Computed values

## CH3C(C)OH adsorbed on Rh(111)
rev-vdW-DF2 results
smallest bond length between C of the adsorbate and Rh of the surface: 1.97 angstrom
longest C–C bond in the adsorbed species: 1.49 angstrom
intra-adsorbate C–H bond length: 1.10 angstrom
intra-adsorbate C–O bond length: 1.34 angstrom
intra-adsorbate O–H bond length: 0.99 angstrom